Computed values

[r2SCAN meta-GGA] Mn3CuAl4 (P4/mmm): Drude plasma energy ħΩ_p = 3.59 eV, root-mean-square Fermi velocity = 4.36 ×10⁵ m/s, ρ·λ = 19.3 ×10⁻¹⁶ Ω m², minimum plasma energy ħω_p = 3.47 eV, largest intraband plasma frequency = 3.81 eV, product of bulk resistivity and mean free path (ρ0λ) along the optimal axis = 19.2 ×10⁻¹⁶ Ω m²
[r2SCAN meta-GGA] intermetallic TiPdCuAu (I4̄m2, #119): Drude plasma energy ħΩ_p = 4.06 eV, root-mean-square Fermi velocity = 4.40 ×10⁵ m/s, ρ·λ = 14.9 ×10⁻¹⁶ Ω m², minimum plasma energy ħω_p = 2.64 eV, largest intraband plasma frequency = 4.60 eV, product of bulk resistivity and mean free path (ρ0λ) along the optimal axis = 11.5 ×10⁻¹⁶ Ω m²
[r2SCAN meta-GGA] intermetallic PtAg₆ (R3̄m, #166): Drude plasma energy ħΩ_p = 6.67 eV, root-mean-square Fermi velocity = 11.0 ×10⁵ m/s, ρ·λ = 12.7 ×10⁻¹⁶ Ω m², minimum plasma energy ħω_p = 6.45 eV, largest intraband plasma frequency = 6.78 eV, product of bulk resistivity and mean free path (ρ0λ) along the optimal axis = 12.3 ×10⁻¹⁶ Ω m²
[r2SCAN meta-GGA] Sc2AgAu (Fm-3m): Drude plasma energy ħΩ_p = 4.80 eV, root-mean-square Fermi velocity = 5.25 ×10⁵ m/s, ρ·λ = 11.5 ×10⁻¹⁶ Ω m²
[r2SCAN meta-GGA] intermetallic IrPtCu₂ (R3̄m, #166): Drude plasma energy ħΩ_p = 6.21 eV, root-mean-square Fermi velocity = 4.57 ×10⁵ m/s, ρ·λ = 7.38 ×10⁻¹⁶ Ω m², minimum plasma energy ħω_p = 3.85 eV, largest intraband plasma frequency = 7.10 eV, product of bulk resistivity and mean free path (ρ0λ) along the optimal axis = 6.23 ×10⁻¹⁶ Ω m²
[r2SCAN meta-GGA] Mg2Rh3P (R-3m): Drude plasma energy ħΩ_p = 3.93 eV, root-mean-square Fermi velocity = 4.13 ×10⁵ m/s, ρ·λ = 14.5 ×10⁻¹⁶ Ω m², minimum plasma energy ħω_p = 3.01 eV, largest intraband plasma frequency = 5.30 eV, product of bulk resistivity and mean free path (ρ0λ) along the optimal axis = 8.47 ×10⁻¹⁶ Ω m²
[r²SCAN+U] AgCu7F12 (R-3): Drude plasma energy ħΩ_p = 0.66 eV, root-mean-square Fermi velocity = 0.56 ×10⁵ m/s, ρ·λ = 69.8 ×10⁻¹⁶ Ω m², minimum plasma energy ħω_p = 0.40 eV, largest intraband plasma frequency = 0.75 eV, product of bulk resistivity and mean free path (ρ0λ) along the optimal axis = 55.3 ×10⁻¹⁶ Ω m²
[r2SCAN meta-GGA] intermetallic Zr₄Co₂Al₅ (P2/m, #10): Drude plasma energy ħΩ_p = 2.44 eV, root-mean-square Fermi velocity = 3.06 ×10⁵ m/s, ρ·λ = 26.8 ×10⁻¹⁶ Ω m², minimum plasma energy ħω_p = 1.92 eV, largest intraband plasma frequency = 3.19 eV, product of bulk resistivity and mean free path (ρ0λ) along the optimal axis = 16.2 ×10⁻¹⁶ Ω m²
[r2SCAN meta-GGA] intermetallic SrMg₂ZnGa (I4mm, #107): Drude plasma energy ħΩ_p = 5.38 eV, root-mean-square Fermi velocity = 6.46 ×10⁵ m/s, ρ·λ = 11.9 ×10⁻¹⁶ Ω m², minimum plasma energy ħω_p = 4.90 eV, largest intraband plasma frequency = 6.21 eV, product of bulk resistivity and mean free path (ρ0λ) along the optimal axis = 10.7 ×10⁻¹⁶ Ω m²
[r2SCAN meta-GGA] TiTaB2 (Amm2): Drude plasma energy ħΩ_p = 4.99 eV, root-mean-square Fermi velocity = 5.33 ×10⁵ m/s, ρ·λ = 11.1 ×10⁻¹⁶ Ω m², minimum plasma energy ħω_p = 3.81 eV, largest intraband plasma frequency = 6.69 eV, product of bulk resistivity and mean free path (ρ0λ) along the optimal axis = 6.43 ×10⁻¹⁶ Ω m²
[r2SCAN meta-GGA] CaLa2Au (Cmcm): Drude plasma energy ħΩ_p = 2.36 eV, root-mean-square Fermi velocity = 2.72 ×10⁵ m/s, ρ·λ = 25.1 ×10⁻¹⁶ Ω m², minimum plasma energy ħω_p = 1.81 eV, largest intraband plasma frequency = 2.62 eV, product of bulk resistivity and mean free path (ρ0λ) along the optimal axis = 19.9 ×10⁻¹⁶ Ω m²
[r2SCAN meta-GGA] Y2Pd3AuGe4 (P-4m2): Drude plasma energy ħΩ_p = 5.18 eV, root-mean-square Fermi velocity = 7.17 ×10⁵ m/s, ρ·λ = 13.7 ×10⁻¹⁶ Ω m², minimum plasma energy ħω_p = 4.73 eV, largest intraband plasma frequency = 5.38 eV, product of bulk resistivity and mean free path (ρ0λ) along the optimal axis = 12.6 ×10⁻¹⁶ Ω m²
[r2SCAN meta-GGA] Ca₂Pt₆AlB (calcium platinum aluminum boride) (R3̄m, #166): Drude plasma energy ħΩ_p = 3.96 eV, root-mean-square Fermi velocity = 5.17 ×10⁵ m/s, ρ·λ = 17.0 ×10⁻¹⁶ Ω m², minimum plasma energy ħω_p = 3.81 eV, largest intraband plasma frequency = 4.03 eV, product of bulk resistivity and mean free path (ρ0λ) along the optimal axis = 16.0 ×10⁻¹⁶ Ω m²
[r2SCAN meta-GGA] CaPd₅P₂ (calcium palladium phosphide) (Immm, #71): Drude plasma energy ħΩ_p = 3.25 eV, root-mean-square Fermi velocity = 3.23 ×10⁵ m/s, ρ·λ = 17.0 ×10⁻¹⁶ Ω m², minimum plasma energy ħω_p = 2.80 eV, largest intraband plasma frequency = 3.91 eV, product of bulk resistivity and mean free path (ρ0λ) along the optimal axis = 12.5 ×10⁻¹⁶ Ω m²
[r2SCAN meta-GGA] intermetallic Sc₅Zr₄ (I4/mmm, #139): Drude plasma energy ħΩ_p = 2.13 eV, root-mean-square Fermi velocity = 1.92 ×10⁵ m/s, ρ·λ = 22.5 ×10⁻¹⁶ Ω m²
[r2SCAN meta-GGA] Ba2Ag4Ga3Ge (P-4m2): Drude plasma energy ħΩ_p = 3.87 eV, root-mean-square Fermi velocity = 4.76 ×10⁵ m/s, ρ·λ = 17.6 ×10⁻¹⁶ Ω m², minimum plasma energy ħω_p = 2.58 eV, largest intraband plasma frequency = 4.38 eV, product of bulk resistivity and mean free path (ρ0λ) along the optimal axis = 13.5 ×10⁻¹⁶ Ω m²